Simulation summary

Formula; Space group; Method; Formation energy [eV per atom]
BiSr3I3; Pm-3m; r2SCAN+rVV10; -1.70